First-principles data

| Crystal | System | Functional | Remark | Result |
|---|---|---|---|---|
| hydrogen-terminated silicon (100)-(2×1) with one hydrogen atom at each end of every dimer | band of the rock of CH2 bonded to C and N (mixed with the rock of CH3 bonded to C; 3 modes per cell) at the reacting site after the step Si-H* + Hf(NEtMe)4 → Si-Hf(NEtMe)3* + HNEtMe, supercell cross-section 1.2 nm² | r2SCAN+rVV10 | not checked against measurements; this method's intensities are noisy on Si and Ge, and weak ones by twofold or more; the product may have lower forms | infrared intensity (per cell, field normal to the surface) 0.5 km/mol |
| amorphous SiO2 slab bearing 4.1 OH per square nanometer of surface | band of the twist of CH2 bonded to C and Si (mixed with the rock of CH3 bonded to C; the higher in wavenumber of 2 such; one mode per cell) at the reacting site after the step O-H* + Si(nPr)Cl3 → O-Si(nPr)Cl2* + HCl, supercell cross-section 1.5 nm² | rev-vdW-DF2 | not checked against measurements; one small patch, and a learned potential made the glass; the product may have lower forms | infrared intensity (per cell, field normal to the surface) 0.0 km/mol |
| β-Si3N4(0001) covered with NH2 (6.0 nm⁻²) and NH (6.0 nm⁻²) | band of the Si-N stretch of NH2 bonded to Si (mixed with the motion of the slab's own bonds; one mode per cell) at the reacting site before the step N-H* + SiMe3Cl → N-SiMe3* + HCl, supercell cross-section 1.5 nm² | GGA-PBEsol | not checked against measurements; rough, from few k-points | infrared intensity (per cell, summed over both in-plane directions) 99 km/mol |
| hydroxylated m-HfO2(-111) with 2.3 terminal and 2.3 bridging OH groups per nm² | band of the Hf-O stretch of O bonded to Hf and Si (mixed with the skeletal bend at Si bonded to three C and O; one mode per cell) at the reacting site after the step O-H* + SiMe3Cl → O-SiMe3* + HCl, supercell cross-section 1.3 nm² | GGA-PBEsol | not checked against measurements; the product may have lower forms; less sure, as it couples to atoms that were held; rough, from few k-points | infrared intensity (per cell, summed over both in-plane directions) 57 km/mol |